DFT results

CsMnO4 (cesium permanganate) (space group Pnma, No. 62), hole carriers by r2SCAN+SOC (remark: The holes are so heavy that they may hop rather than move in bands, which the calculation assumes) → largest ratio of power factor to scattering time at 600 K 9.6 ×10¹⁰ W/(m K² s), largest ratio of power factor to scattering time at 900 K 9.0 ×10¹⁰ W/(m K² s)
As2SO6 (space group P2_12_12, No. 18), CB electrons by r2SCAN+SOC → largest ratio of power factor to scattering time at room temperature 14 ×10¹⁰ W/(m K² s)
DyTlS2 (space group R-3m, No. 166), CB electrons by HSE → largest ratio of power factor to scattering time at room temperature 14 ×10¹⁰ W/(m K² s), largest ratio of power factor to scattering time at 600 K 45 ×10¹⁰ W/(m K² s), largest ratio of power factor to scattering time at 900 K 86 ×10¹⁰ W/(m K² s)
SrZr4(AsO4)6 (space group R-3), electrons by r2SCAN+SOC → largest ratio of power factor to scattering time at room temperature 7.0 ×10¹⁰ W/(m K² s), largest ratio of power factor to scattering time at 600 K 8.7 ×10¹⁰ W/(m K² s), largest ratio of power factor to scattering time at 900 K 10 ×10¹⁰ W/(m K² s)
BaGeS2 (space group P2_1/c, No. 14), CB electrons by HSE06+SOC → largest ratio of power factor to scattering time at room temperature 15 ×10¹⁰ W/(m K² s), largest ratio of power factor to scattering time at 600 K 35 ×10¹⁰ W/(m K² s), largest ratio of power factor to scattering time at 900 K 51 ×10¹⁰ W/(m K² s)
ZnLa6Ge2S14 (space group P3, No. 143), CB electrons by r2SCAN+SOC → largest ratio of power factor to scattering time at 900 K 21 ×10¹⁰ W/(m K² s)
YTeO6N (space group Cmce, No. 64), hole carriers by HSE06+SOC → largest ratio of power factor to scattering time at 600 K 9.3 ×10¹⁰ W/(m K² s), largest ratio of power factor to scattering time at 900 K 10 ×10¹⁰ W/(m K² s)
C2H2BrN3Zn (space group P2_1/c, No. 14), hole carriers by HSE06+SOC (remark: The holes are so heavy that they may hop rather than move in bands, which the calculation assumes) → largest ratio of power factor to scattering time at room temperature 4.9 ×10¹⁰ W/(m K² s), largest ratio of power factor to scattering time at 600 K 4.3 ×10¹⁰ W/(m K² s), largest ratio of power factor to scattering time at 900 K 3.8 ×10¹⁰ W/(m K² s)
ZnLa2O4 (space group C2/m, No. 12), hole carriers by r2SCAN+SOC → largest ratio of power factor to scattering time at 600 K 19 ×10¹⁰ W/(m K² s), largest ratio of power factor to scattering time at 900 K 20 ×10¹⁰ W/(m K² s)
Ba3SrMo4O16 (space group P1), holes by HSE06+SOC (remark: The holes are so heavy that they may hop rather than move in bands, which the calculation assumes) → largest ratio of power factor to scattering time at room temperature 12 ×10¹⁰ W/(m K² s), largest ratio of power factor to scattering time at 600 K 14 ×10¹⁰ W/(m K² s), largest ratio of power factor to scattering time at 900 K 14 ×10¹⁰ W/(m K² s)
antiperovskite PbSc3B, hole carriers by HSE06+SOC → largest ratio of power factor to scattering time at room temperature 7.6 ×10¹⁰ W/(m K² s), largest ratio of power factor to scattering time at 600 K 24 ×10¹⁰ W/(m K² s), largest ratio of power factor to scattering time at 900 K 35 ×10¹⁰ W/(m K² s)
Pb5Zr2Ti3O15 (PZT 40/60) (space group Pmm2, No. 25), CB electrons by r2SCAN+SOC → largest ratio of power factor to scattering time at room temperature 7.4 ×10¹⁰ W/(m K² s), largest ratio of power factor to scattering time at 600 K 11 ×10¹⁰ W/(m K² s), largest ratio of power factor to scattering time at 900 K 15 ×10¹⁰ W/(m K² s)
As2Se3 (arsenic triselenide) (space group P-3m1, No. 164), CB electrons by r2SCAN+SOC (remark: The undoped crystal's own electrons and holes change the coefficient by 10 μV/K or more up to 10¹⁸ per cm³ at 600 K and up to 10¹⁹ at 900 K, and the second set's often at heavier doping and lower temperature too. Those values hang on the gap, and on giving electrons and holes the same relaxation time. r2SCAN usually makes a gap too narrow. HSE06 gives these bands a gap of 0.83 eV) → largest ratio of power factor to scattering time at 600 K 49 ×10¹⁰ W/(m K² s), largest ratio of power factor to scattering time at 900 K 98 ×10¹⁰ W/(m K² s)
cubic InKRb2F6, hole carriers by HSE06+SOC → largest ratio of power factor to scattering time at room temperature 37 ×10¹⁰ W/(m K² s), largest ratio of power factor to scattering time at 600 K 41 ×10¹⁰ W/(m K² s), largest ratio of power factor to scattering time at 900 K 37 ×10¹⁰ W/(m K² s)
Zn3In2S6 (space group P3m1), holes by HSE06+SOC → largest ratio of power factor to scattering time at room temperature 5.8 ×10¹⁰ W/(m K² s), largest ratio of power factor to scattering time at 600 K 12 ×10¹⁰ W/(m K² s), largest ratio of power factor to scattering time at 900 K 17 ×10¹⁰ W/(m K² s)
Y2Mo3O12 (yttrium molybdate) (space group Pba2, No. 32), hole carriers by HSE (remark: The holes are so heavy that they may hop rather than move in bands, which the calculation assumes) → largest ratio of power factor to scattering time at room temperature 2.4 ×10¹⁰ W/(m K² s), largest ratio of power factor to scattering time at 600 K 3.2 ×10¹⁰ W/(m K² s)
ZnTe (zinc telluride) (space group P6_3mc, No. 186), CB electrons by r2SCAN+SOC → maximum PF/τ at room temperature with a Seebeck coefficient of at least 100 μV/K in magnitude 1.3 ×10¹⁰ W/(m K² s)
WTe2 (tungsten ditelluride) (space group P-6m2, No. 187), hole carriers by r2SCAN+SOC (remark: The undoped crystal's own electrons and holes change the coefficient by 10 μV/K or more up to 10¹⁹ per cm³ at 900 K, and the second set's often at heavier doping and lower temperature too. Those values hang on the gap, and on giving electrons and holes the same relaxation time. r2SCAN usually makes a gap too narrow) → largest ratio of power factor to scattering time at room temperature 5.8 ×10¹⁰ W/(m K² s), largest ratio of power factor to scattering time at 600 K 13 ×10¹⁰ W/(m K² s), largest ratio of power factor to scattering time at 900 K 22 ×10¹⁰ W/(m K² s)
Sr2NaIO6 (space group P2_1/c, No. 14), hole carriers by r2SCAN+SOC (remark: The holes are so heavy that they may hop rather than move in bands, which the calculation assumes) → largest ratio of power factor to scattering time at room temperature 10 ×10¹⁰ W/(m K² s), largest ratio of power factor to scattering time at 600 K 10 ×10¹⁰ W/(m K² s), largest ratio of power factor to scattering time at 900 K 10 ×10¹⁰ W/(m K² s)
MoW3Te2Se6 (space group P-6m2, No. 187), hole carriers by r2SCAN+SOC (remark: The undoped crystal's own electrons and holes change the coefficient by 10 μV/K or more up to 10¹⁸ per cm³ at 600 K and up to 10¹⁹ at 900 K, and the second set's often at heavier doping and lower temperature too. Those values, of which some even have their sign reversed, hang on the gap, and on giving electrons and holes the same relaxation time. r2SCAN usually makes a gap too narrow. HSE06 gives these bands a gap of 1.08 eV) → largest ratio of power factor to scattering time at room temperature 10 ×10¹⁰ W/(m K² s), largest ratio of power factor to scattering time at 600 K 15 ×10¹⁰ W/(m K² s), largest ratio of power factor to scattering time at 900 K 20 ×10¹⁰ W/(m K² s)
LaNbO6Te (space group P-1, No. 2), hole carriers by HSE06+SOC → largest ratio of power factor to scattering time at room temperature 7.3 ×10¹⁰ W/(m K² s), largest ratio of power factor to scattering time at 600 K 6.0 ×10¹⁰ W/(m K² s), largest ratio of power factor to scattering time at 900 K 5.6 ×10¹⁰ W/(m K² s)
Sb4SiTe7 (space group P-3m1, No. 164), hole carriers by r2SCAN+SOC (remark: The undoped crystal's own electrons and holes change the coefficient by 10 μV/K or more up to 10¹⁸ per cm³ at 300 K, up to 10¹⁹ at 600 K and up to 10²⁰ at 900 K, and the second set's often at heavier doping and lower temperature too. Those values hang on the gap, and on giving electrons and holes the same relaxation time. r2SCAN usually makes a gap too narrow. HSE06 gives these bands a gap of 0.08 eV) → largest ratio of power factor to scattering time at room temperature 20 ×10¹⁰ W/(m K² s), largest ratio of power factor to scattering time at 600 K 34 ×10¹⁰ W/(m K² s)
KAuCl4 (potassium tetrachloroaurate) (space group P2_1/c, No. 14), CB electrons by r2SCAN+SOC → largest ratio of power factor to scattering time at 900 K 18 ×10¹⁰ W/(m K² s)
TlH5P2O8 (space group C2/c, No. 15), hole carriers by HSE06+SOC → largest ratio of power factor to scattering time at room temperature 4.6 ×10¹⁰ W/(m K² s), largest ratio of power factor to scattering time at 600 K 7.8 ×10¹⁰ W/(m K² s), largest ratio of power factor to scattering time at 900 K 8.9 ×10¹⁰ W/(m K² s)